* Ca2Zn2SiGe [#187]: PET-OMAD-S (machine-learned potential) Hill shear modulus 42.85 GPa, Hill Young's modulus EH 101.7 GPa, elastic stiffness constant C11 155.2 GPa, elastic stiffness constant C12 29.54 GPa, elastic stiffness constant C13 30.16 GPa, elastic stiffness constant C33 54.54 GPa
* Ba2RaAl3Si3H3 [#146]: PET-MAD-S 1.6 (machine-learned potential) Hill shear modulus 33.81 GPa, Hill Young's modulus EH 82.50 GPa, maximum phonon frequency at Γ (simulation cell) 1295 cm⁻¹, mixing energy relative to RaAlSiH and BaAlSiH in the P3m1 structure -5.974 meV/atom, Poisson's ratio from the Hill-averaged bulk and shear moduli 0.220, polycrystalline longitudinal sound velocity 4.717 km/s
* Sc4SiGe3O14 [#1]: rigid-ion Morse (force field) Hill shear modulus 68.60 GPa, Hill Young's modulus EH 176.5 GPa, maximum phonon frequency at Γ (simulation cell) 1087 cm⁻¹, mixing energy relative to Sc2Si2O7 and Sc2Ge2O7 in the P21/c structure 3.562 meV/atom, Poisson's ratio from the Hill-averaged bulk and shear moduli 0.287, polycrystalline longitudinal sound velocity 7.569 km/s
* ScCo2ZnGe2 [#164]: MACE-MPA-0 (machine-learned potential) Hill shear modulus 53.58 GPa, Hill Young's modulus EH 138.7 GPa, elastic stiffness constant C11 229.2 GPa, elastic stiffness constant C12 90.18 GPa, elastic stiffness constant C13 67.83 GPa, elastic stiffness constant C33 139.4 GPa